Computed values

Formula & Symmetry & System & Method & Remark & Result \\
\hline
U2Co3Si & P6_3/mmc & (10-10) surface, 4.4 Å film & optPBE-vdW & - & DOS within ~0.2 eV of E_F 1.776 states/eV per atom; spin polarization ratio near the Fermi energy 45.11 %; largest local spin magnetic moment μ_spin 2.011 μB \\
Hf2B3 & Cmcm & - & DFT-PBEsol & - & DOS within ~0.2 eV of E_F 0.325 states/eV per atom; Hill shear modulus 210.9 GPa; Young's modulus (Voigt–Reuss–Hill average) 485.5 GPa; ν (Hill average) 0.151; v_L (polycrystal) 6.572 km/s; transverse acoustic velocity v_T in polycrystalline form 4.213 km/s \\
Mg2BiPO6 & Cmcm & Ge-for-P substitution (Ge(P)), 1 in 4 & DD-r2SCANH & doubtful & calculated largest gap near E_F 3.763 eV \\
SrCa2ZnN & Pmmm & Na-for-Sr substitution (Na(Sr)), 1 in 6 & DFT-r2SCAN & - & DOS within ~0.4 eV of E_F 0.637 states/eV per atom \\
B19 TiAu & Pmma & (100) surface, 18.4 Å film & DFT-r2SCAN & - & E_vac − E_F 4.25 eV \\
SrMnSn & P4/nmm & neutral Sn interstitial, 24-atom cell & DFT-HSE06 & - & calculated energy gap between occupied and unoccupied states 0.139 eV; net spin magnetisation per cell 0.000 μB; largest local spin magnetic moment μ_spin 4.501 μB \\
Nb5Pt4Cu & P4/mmm & - & SevenNet-0 (machine-learned potential) & doubtful: it relaxed to a cell whose proportions differ from the given one's by over 8% & volume per atom 16.4 Å3/atom \\
TiSn3S4Se4 & C2 & - & DFT-r2SCAN & - & a-axis lattice constant 12.88 Å; b-axis length 7.516 Å; length of lattice vector c 7.427 Å \\
Ca2Au3Zn4Al & C222 & Ag-for-Zn substitution (Ag(Zn)) (site 1 of 3), 1 in 12 & DFT-PBEsol & - & DOS within ~0.4 eV of E_F 0.414 states/eV per atom \\
CaCu8As4 & I4/m & - & DFT-PBEsol & - & bulk modulus B_0 89 GPa \\
WSeTe & Pmmn & 2D sheet, 1 layer & DFT-r2SCAN & - & CBM depth below vacuum 3.66 eV \\
LaAu2ZnAl & I-4m2 & - & PET-OMAD-S (machine-learned potential) & - & bulk modulus B_0 92 GPa \\
AuSnSb & F-43m & neutral Sn antisite on the Au site (Sn(Au)), 24-atom cell, from the pure elements & DFT (LDA) & doubtful: it includes the strain energy of another functional's geometry & defect formation energy 0.58 eV \\
Ga5Al3N6As2 & P3m1 & S substituting for As (next to 4 Ga), 1 in 6 & MS1 & doubtful: it includes the strain energy of another functional's geometry & energy of substitution -2.24 eV \\
Y3Sc2InN6 & P4mm & neutral Sc antisite on the Y site (Sc(Y)) (site 1 of 3), 48-atom cell & DFT-HSE06 & - & calculated largest gap near E_F 1.256 eV; calculated energy gap between occupied and unoccupied states 1.256 eV \\
2H-tantalum disulphide & P6_3/mmc & P-for-S substitution (P(S)), 1 in 16 & r2SCAN+rVV10 & doubtful: the cells may differ in a second way, such as a distortion that only some of them made, so their differences needn't come from the stated change & DOS within ~0.4 eV of E_F 0.585 states/eV per atom \\